Simulation summary

| Crystal | Symmetry | System | Functional | Remark | Result |
|---|---|---|---|---|---|
| gas-phase reaction GeI4 + H2O → GeI3(OH) + HI | - | - | transition-state theory on CCSD(T)//PBE0-D3(BJ) | not checked against measurements; the barrier from the reactants' complex may be much higher | log10(k′/s⁻¹), with k′ the pseudo-first-order rate constant at 100 Pa co-reactant and 200 °C -9.2; log10(k′/s⁻¹), with k′ the pseudo-first-order rate constant at 100 Pa co-reactant and 300 °C -7.1; log10(k′/s⁻¹), with k′ the pseudo-first-order rate constant at 100 Pa co-reactant and 400 °C -5.5 |
| reaction Ni(Cp)* → Ni(cyclo[CCHCHCHCH])* + H* on Al/Ni-terminated NiAl(110) precovered with 1.8 Ni(Cp) per nm² | - | A = 1.64 nm² | rev-vdW-DF2 | - | dTS(C-H), breaking bond 1.77 Å; TS imaginary mode frequency with a frozen slab (absolute value) 578 cm-1; net Bader charge of the adsorbate at the transition state -0.99 e; ΔE_ZPE‡ for the forward reaction -0.22 eV |
| bond-breaking step Si2H6* → SiH3SiH2* + H* on chlorine-precovered rhodium (111), 6.0 Cl nm⁻² | - | A = 1.01 nm² | harmonic transition-state theory on RPBE//rev-vdW-DF2 | it may split as it lands; the saddle has no imaginary mode on a rigid slab; the saddle is mainly another motion than the bond's breaking; the reactant is unbound in this method, so this means little | base-10 logarithm of the forward reaction rate constant in s⁻¹ at 200 °C 10.0; base-10 logarithm of the forward reaction rate constant in s⁻¹ at 300 °C 10.3; base-10 logarithm of the forward reaction rate constant in s⁻¹ at 400 °C 10.5 |
| monoclinic HfO2 | P2_1/c, No. 14 | V_O-Si_Hf pair, most stable geometry for each charge state | DFT-r2SCAN | the supercell may bias an open shell's anisotropy; not checked against measurements | lowest principal value of the force dipole tensor at defect charge q = -1, Fermi level at the top of the valence band (positive when it dilates the crystal) -2.6 eV; elastic dipole tensor, middle principal component, q = -1, EF at VBM, positive if the defect expands the lattice 3.6 eV; highest principal component of the elastic dipole tensor, P_max (charge state -1, Fermi level at the valence band maximum, positive for expansion of the host) 9.0 eV |
| MoF5* + Si* → MoF4* + SiF* on Si-terminated Mo3Si(110) | - | - | optB88-vdW//rev-vdW-DF2 | this method puts whole depositions too far uphill; a bond is so stretched that an adsorbate may be little more than its pieces | reaction energy for separately adsorbed reactants and products -0.69 eV |
| α-PbO2-type TiO2 with 1 Be and 2 Ta both substituting for Ti per 8 formula units | - | most favorable arrangement found, P1 symmetry, no external stress | r²SCAN+rVV10 | not checked against measurements; the α-PbO2-type cell is partly reconstructed; the α-PbO2-type cell's phonons weren't tested | average Ti–ligand bond length 1.933 Å; effective coordination number of Ti 5.3; average Be–ligand bond length 1.652 Å; effective coordination number of Be 3.7; average Ta–ligand bond length 1.969 Å; effective coordination number of Ta 5.7 |
| AlF adlayer on the W(110) surface | - | A = 1.14 nm² | optB88-vdW//rev-vdW-DF2 | not checked against measurements | integral adsorption energy per adsorbate at 0.9 nm⁻² (negative if bound) -2.57 eV; integral adsorption energy per adsorbate at 7.0 nm⁻² (negative if bound) -2.96 eV; integral adsorption energy per adsorbate at 8.8 nm⁻² (negative if bound) -2.91 eV; integral adsorption energy per adsorbate at 10.5 nm⁻² (negative if bound) -2.91 eV; integral adsorption energy per adsorbate at 11.4 nm⁻² (negative if bound) -2.86 eV; integral adsorption energy per adsorbate at 12.3 nm⁻² (negative if bound) -2.82 eV |
| pre-reactive complex for the protonolysis reaction NbF5 + N2H4 → Nb(NH2NH)F4 + HF in the gas phase | - | spin multiplicity 1 | ωB97X-D3(BJ) | - | entropy relative to the separated reactants at 298 K and 1 bar -153.6 J/(mol K); Hirshfeld charge of the first reactant fragment -0.25 e |
| one CH4 molecule on free-standing pristine graphene | - | in its physisorption well | r²SCAN+rVV10 | - | total m_spin 0.00 Bohr magnetons |
| amorphous In-Ga-Zn-O (In:Ga:Zn = 5:1:6) | - | O atom (bonded to 2 In and 2 Zn; 3.18 Å from the defect) at an O vacancy holding one H (charge -1; as H on metal; the missing O was bonded to 2 In and 2 Zn; nearest metals Zn at 1.9 Å, In at 2.1 Å, In at 2.1 Å, Zn at 2.5 Å and In at 3.2 Å) | DFT-r2SCAN | such values missed their lab check; a learned potential made the glass; it may ionize in a larger cell; metals trap two of the electrons, and in HSE06 such forms are almost never as stable as charge +1 | ¹⁷O quadrupolar coupling constant C_Q 3.05 MHz; quadrupolar asymmetry 0.66 |
| gaseous AsH2(SMe) | - | name: (methanethiolato)arsine | ωB97X-D3(BJ) | - | E_ZPE 1.516 eV; lowest harmonic frequency 180 cm-1; highest harmonic frequency 3163 cm-1 |
| Al | Fm-3m, No. 225 | under equibiaxial tensile strain in the (110) plane, relaxed along the normal | DFT-r2SCAN | not checked against measurements; approximate; only a few wavevectors were tested | Cauchy stress at the first lattice instability (soft-phonon type) 11.7 GPa; in-plane equibiaxial strain ΔL/L0 at which the lattice first becomes unstable 12.3 % |
| reaction Ta((CH3)3CNH)(NH)* → Ta((CH3)3CNH)N* + H* on N-terminated ε-TaN(10-11) | - | - | harmonic transition-state theory on RPBE//rev-vdW-DF2 | - | base-10 logarithm of the forward reaction rate constant in s⁻¹ at 200 °C 8.7; base-10 logarithm of the forward reaction rate constant in s⁻¹ at 300 °C 9.5; base-10 logarithm of the forward reaction rate constant in s⁻¹ at 400 °C 10.1; log10 of the backward rate constant in site⁻¹ s⁻¹ at 300 °C and unit coverages 4.9 |
| amorphous In-Ga-Zn oxide (In:Ga:Zn = 1:4:1) | - | Ga atom (bonded to 4 O; 3.70 Å from the defect) at an O vacancy (charge 0; the missing O was bonded to 3 Ga; nearest metals Ga at 1.5 Å, Ga at 1.7 Å, Ga at 2.3 Å, Ga at 3.1 Å and Zn at 3.1 Å) | DFT-r2SCAN | not checked against measurements; a learned potential made the glass; with the core hole its sign may differ | Ga 1s XPS binding energy shift (initial-state approximation) referenced to the mean of all Ga sites in the defect-free film -0.01 eV; initial-state gallium 1s core-electron binding energy minus that of the same atom without the defect 0.05 eV |
| gaseous SiF3(OSiMe3)⁺ | - | doublet, cation of: trifluoro(trimethylsiloxy)silane | ωB97X-D3(BJ) | - | Hirshfeld spin population on the trimethylsiloxo ligand 1 |
| the reaction Zn(C2H5)(hfac)* → Zn(hfac)* + C2H5* on Ir(111) | - | hfac: hexafluoroacetylacetonate | r²SCAN+rVV10//rev-vdW-DF2 | the same calculation in rev-vdW-DF2 missed its lab check | Ea from the adsorbed reactant 0.16 eV; ETS relative to the gas-phase reactant -3.30 eV |